DFT results

crystalline SiO₂ in the α-cristobalite form, (101) face, with 4.9 F atoms/nm², ligand transfer F* + SnCl4 → Cl* + SnFCl3, which hands Cl to a top Si atom (originally bonded to 3 O and 1 F), 1.63 nm² surface cell / r2SCAN+rVV10 / Bader charge of the reacting Si atom at the transition state: 3.31 e / Bader charge of the reacting F atom at the transition state: -0.82 e / Bader charge of the reacting Sn atom at the transition state: 2.19 e / Bader charge of the reacting Cl atom at the transition state: -0.65 e
β-Si3N4(0001) with 6.0 NH2 and 6.0 NH per nm², etch step (*N)2(*NH)Si(CF3) + HF(g) → (*N)2(*NH)SiF + CHF3(g) (HF replacing CF3), 1.50 nm² cell / r2SCAN+rVV10 (remark: charges from the smooth valence density) / Bader charge of the reacting Si atom at the transition state: 2.89 e / Bader charge of the reacting C atom at the transition state: 1.41 e / Bader charge of the reacting F atom at the transition state: -0.80 e / Bader charge of the reacting H atom at the transition state: 0.59 e